DFT results

Substitutional Rh on the Co site (Rh_Co) in Sc-Co-In compound Sc₃CoIn (space group P6₃/mmc, No. 194) (1 of 6 replaced) was studied in PET-OMat-S (machine-learned potential), where its substitution energy equals -0.7 eV.
Substitutional Pd on the Cu site (Pd_Cu) (site 4 of 4) in Cu-Al compound Cu₁₁Al (space group P6̄2m, No. 189) (1 of 33 replaced) was studied in r2SCAN, where its substitution energy equals -0.3 eV.
Within PBEsol, substitutional Pd on the Pt site (Pd_Pt) in Ir-Pt compound Ir₃Pt (space group P4/mmm, No. 123) (1 of 8 replaced) is found to have a substitution energy of 0.1 eV.
Se substituting for O (site 1 of 3) in Sr2SnO4 (space group P42/ncm) (1 in 16) was studied in MACE-MPA-0 (machine-learned potential), where its substitution energy equals 4.9 eV.
Substitutional Si on the In site (Si_In) (site 2 of 2) in potassium indium bromide KInBr₃ (space group P3̄, No. 147) (1 of 8 replaced) was studied in LDA (remark: doubtful: it includes the strain energy of another functional's geometry), where its substitution energy equals 2.0 eV.
Substitutional Ca on the Mg site (Ca_Mg) (13-fold site) in anticotunnite magnesium silicide (1 of 32 replaced) was studied in r2SCAN, where its substitution energy equals -1.1 eV.
Within r²SCAN+D3(BJ), substitutional Au on the Mg site (Au_Mg) in MgZn₅SeTe₅ (space group P3m1, No. 156) (1 of 4 replaced) (remark: doubtful: it includes the strain energy of another functional's geometry) is found to have a substitution energy of 3.5 eV.
Substitutional Hf on the W site (Hf_W) in tetragonal tungstic oxide (space group P4/ncc, No. 130) (1 of 8 replaced) was studied in LDA (remark: doubtful: it includes the strain energy of another functional's geometry), where its substitution energy equals 0.3 eV.
Within vdW-DF2, substitutional Te on the Se site (Te_Se) in silver copper selenide AgCu₈Se₆ (space group R3̄, No. 148) (1 of 12 replaced) (remark: doubtful: it includes the strain energy of another functional's geometry) is found to have a substitution energy of 0.1 eV.
Within r2SCAN, Ir substituting for Ni (site 1 of 2) in Ni4ZnO8 (space group R-3m) (1 in 8) (remark: not the ground state; doubtful: the cells may differ in a second way, such as a distortion that only some of them made, so their differences needn't come from the stated change) is found to have a substitution energy of 1.0 eV.
Within SevenNet-l3i5 (machine-learned potential), substitutional In on the Pb site (In_Pb) (site 3 of 4) in magnesium lead selenide MgPb₇Se₈ (space group P1̄, No. 2) (1 of 14 replaced) is found to have a substitution energy of 0.3 eV.
Within PBEsol, substitutional Cd on the Cr site (Cd_Cr) in sodium chromium hydride Na₃CrH₆ (space group R3̄, No. 148) (1 of 7 replaced) is found to have a substitution energy of 2.6 eV.
Within PET-OMat-S (machine-learned potential), Pt substituting for Ag in Pd4AgZn5 (space group P4/mmm) (1 in 4) is found to have a substitution energy of -1.1 eV.
Substitutional Sn on the Al site (Sn_Al) in A15 Mo₃Al (1 of 8 replaced) was studied in HSE06 (remark: doubtful: it includes the strain energy of another functional's geometry), where its substitution energy equals 1.2 eV.
Within HSE06+D3(BJ), substitutional Y on the Sr site (Y_Sr) in strontium bismuth oxide SrBi₂O₄ (space group C2/m, No. 12) (1 of 4 replaced) is found to have a substitution energy of -0.7 eV.
Within MS2, substitutional Pb on the In site (Pb_In) (site 1 of 3) in indium aluminum arsenide In₅Al₂As₇ (space group I4̄m2, No. 119) (1 of 10 replaced) (remark: doubtful: it includes the strain energy of another functional's geometry) is found to have a substitution energy of 1.3 eV.
Within MACE-MPA-0 (machine-learned potential), substitutional Mn on the Co site (Mn_Co) in Y₂CoNiB₂N₂ (space group P4̄m2, No. 115) (1 of 4 replaced) is found to have a substitution energy of 0.6 eV.
Within MS-PBEl, substitutional Al on the Mo site (Al_Mo) in NbMoSi₂C₄ (space group P3m1, No. 156) (1 of 4 replaced) (remark: doubtful: it includes the strain energy of another functional's geometry) is found to have a substitution energy of -1.5 eV.
Ge substituting for As in RuPdAs (space group F-43m) (1 in 16) was studied in OFR2 (remark: doubtful: it includes the strain energy of another functional's geometry), where its substitution energy equals 0.0 eV.
Substitutional Sb on the Te site (Sb_Te) in ZnGaAlSe₃Te (space group P1, No. 1) (1 of 5 replaced) was studied in r²SCAN+D3(BJ)-ATM (remark: doubtful: it includes the strain energy of another functional's geometry), where its substitution energy equals 1.5 eV.
Within r²SCAN+SOC, substitutional Ga on the Sn site (Ga_Sn) (site 1 of 3) in gold tin antimonide AuSn₄Sb₃ (space group Pmn2₁, No. 31) (1 of 16 replaced) (remark: doubtful: it includes the strain energy of another functional's geometry) is found to have a substitution energy of -0.2 eV.
Ga substituting for Al in TaIr3Al2 (space group P4/mmm) (1 in 8) was studied in r²SCAN-L (remark: doubtful: it includes the strain energy of another functional's geometry), where its substitution energy equals 1.1 eV.
Ni substituting for V in L10 VIr (space group P4/mmm) (1 in 16) was studied in SevenNet-0 (machine-learned potential), where its substitution energy equals 0.3 eV.
Substitutional Se on the Si site (Se_Si) (site 2 of 2) in coesite (silicon dioxide) (1 of 8 replaced) was studied in MACE-MPA-0 (machine-learned potential), where its substitution energy equals 8.4 eV.
Substitutional N on the O site (N_O) (2-fold site) in GdSeO₃Cl (space group Pnma, No. 62) (1 of 12 replaced) was studied in r2SCAN, where its substitution energy equals 4.7 eV.
Substitutional Se on the Te site (Se_Te) (site 1 of 2) in palladium telluride Pd₁₃Te₃ (space group Fd3̄m, No. 227) (1 of 6 replaced) was studied in PET-MAD-S 1.6 (machine-learned potential), where its substitution energy equals 0.4 eV.
Within HSE06, substitutional Pt on the Cu site (Pt_Cu) in stannite Cu₂HgSiTe₄ (space group I4̄2m, No. 121) (1 of 8 replaced) (remark: doubtful: it includes the strain energy of another functional's geometry) is found to have a substitution energy of 1.0 eV.
Within BEEF-vdW, substitutional La on the Ca site (La_Ca) (next to 3 Ag, 6 P and 3 Zn) in calcium silver zinc phosphide Ca₃Ag₂Zn₂P₄ (space group P3̄m1, No. 164) (1 of 9 replaced) is found to have a substitution energy of -0.1 eV.
Within r²SCAN+SOC, substitutional Ge on the Nb site (Ge_Nb) in A15 Nb₃Pt (1 of 24 replaced) (remark: doubtful: it includes the strain energy of another functional's geometry) is found to have a substitution energy of 0.1 eV.
Within LDA, substitutional Pb on the Ag site (Pb_Ag) in Ag-Ga-Al compound Ag₂GaAl₄ (space group R3̄m, No. 166) (1 of 8 replaced) (remark: doubtful: it includes the strain energy of another functional's geometry) is found to have a substitution energy of 1.6 eV.
Within LDA, In substituting for Cd (site 2 of 2) in Cd3Hg2Se5 (space group Cm) (1 in 9) (remark: doubtful: it includes the strain energy of another functional's geometry) is found to have a substitution energy of 0.4 eV.
Substitutional Ge on the Se site (Ge_Se) in 1T-vanadium diselenide (1 of 18 replaced) was studied in r²SCAN+D3(BJ) (remark: doubtful: it includes the strain energy of another functional's geometry), where its substitution energy equals 2.1 eV.